Simulation summary

Compound; Symmetry; Case; Method; Remark; Result
cubic Sc3InN(100) contact on hexagonal CaAgAs(10-10); -; -; r²SCAN+rVV10 with HSE06 band edges; this method failed a lab check: a barrier's change between two metals on one substrate; "Schottky barrier Φn -0.15 eV; Schottky barrier Φp 0.21 eV"
In(101) bonded to BaO-ended cubic perovskite-structured BaTiO3(001); -; -; r²SCAN+rVV10; -; equilibrium interfacial distance d0 3.17 angstrom
orthorhombic Ir2Hf3Si3; Cmcm; -; r2SCAN; -; "zz component of the Ir electric-field-gradient tensor in its principal axis system -6.56 ×10²¹ V/m²; ηQ(Ir) 0.95; absolute value of eQV_zz/h at the iridium nucleus 129 MHz; Ir NQR frequency ν_NQR (highest line) 73.8 MHz"
orthorhombic AuCu3Sr4; Pmm2; gold-197 Mössbauer spectra; r2SCAN; -; "quadrupole splitting (QS) at the Au site 1.75 mm/s; zz component of the Au electric-field-gradient tensor in its principal axis system 15.6 ×10²¹ V/m²; ηQ(Au) 0.59"
trigonal ScYC; P3m1; -; r²SCAN+rVV10; -; "occupied Sc 3d band centre relative to EF -1.70 eV; occupied C 2p band centre relative to EF -2.09 eV"
trigonal Au2CaBaGe2; P-3m1; -; r2SCAN; -; "zz component of the Au electric-field-gradient tensor in its principal axis system 27.8 ×10²¹ V/m²; ηQ(Au) 0.00; absolute value of eQV_zz/h at the gold nucleus 368 MHz; Au NQR frequency ν_NQR (highest line) 184 MHz"
tetragonal Hf3SiO8; I-42m; point defect N_O, most favourable growth environment for this defect, position 8i, (x, y, z) = (0.2, 0.2, 0.42); r²SCAN with HSE06 band edges; -; formation energy at the VBM for charge state 0 2.43 eV
monoclinic FeLiAs2O7; C2; -; r²SCAN + SOC; -; "Fe orbital magnetic moment (spin quantization axis along b) 0.013 μ_B; Fe orbital moment for magnetization along [1 0 0.92] 0.014 μ_B"